Calculated properties

| compound | symmetry | method | remark | theoretical optical bandgap at the G0W0/BSE level [eV] | observed |
|---|---|---|---|---|---|
| CdInAsS | R3m | G0W0 with the Wannier-Mott model (from r2SCAN) | with the Wannier-Mott model standing in for that equation | 0.95 | - |
| B₂O₃-II | - | G0W0 with the Bethe-Salpeter equation (from r2SCAN) | estimated for the indirect exciton, with the direct one at 11.24 eV | 10.97 | B2O3 (amorphous): optical gap = 7.2 eV (UV absorption edge) |